gaseous triethoxoantimony (Sb(OEt)3), Sb atom (bonded to 3 O), isolated molecule
functional: RPBE ΔSCF on r2SCAN+rVV10 geometries
remark: its lab check passed, but lacked some of these elements; its calibration, in a metal, may not carry over
core-level Sb 3d5/2 binding energy (from the vacuum level, calibrated to one measured line): 535.73 eV